According to r²SCAN-D4/SMD//B3LYP-D4, Si-Cl bond cleavage in Si(SiH3)3-Cl (cluster model of halogen-etched Si) by aqueous HF2⁻ (no extra explicit H2O, [etchant] = 1 M, associative mechanism) (remark: this method missed its lab check; no saddle was found, so a constrained structure stands in for it; in ωB97M-V/SMD it lies below a neighboring minimum, so is no barrier from that side; with so few waters the separated reactants lie too high, so the etchant seems too reactive) has a Gibbs energy of activation for TS1 measured from the separated reactants (Si-F formation and H transfer, 25 °C) of 21.5 kJ mol⁻¹.

According to HSE06 ΔSCF on r²SCAN+rVV10 geometries, a C atom (bonded to 3 H and N; one of 6 alike) of intact adsorbed SiH(NMe2)3 on clean monoclinic ZrO2(-111) slab (coverage = 0.75/nm2) (remark: not checked against measurements) has a shift in carbon 1s binding energy from that of carbon bonded to 3 H and N in tris(dimethylamino)silane vapour of -0.55 eV.